crystal, case, functional, remark, Hf 4f7/2 BE shift from the substrate signal [eV], initial-state Hf 4f7/2 chemical shift referenced to the substrate signal [eV], final-state contribution to the Hf 4f7/2 core-level shift relative to the substrate peak [eV]
amorphous HfO2 with 6.7 F per nm², "surface Hf atom (bonded to 3 O and 3 F, and to N of the adsorbate; 2.6 Å below the adsorbate-free surface's top heavy atom) beside intact adsorbed HfCp(NMe2)3, coverage 0.84 per nm²", r2SCAN ΔSCF on r2SCAN+rVV10 geometries, "its lab check passed, but had no case like this; one small patch, and a learned potential made the glass; the surface is metastable, as it has a lower form; less sure for a transition metal in a compound", 0.66, 0.65, 0.01